Compound & Symmetry & System & Method & min. optical phonon freq. at Γ (imag. as negative) [cm-1] & Average ε∞ & Static refractive index n(0) averaged over directions \\
\hline
SrCa3S4 & P4/mmm & +1.5% uniaxial strain along [110], other dimensions held & PBEsol & 72.03 & 5.076 & 2.253 \\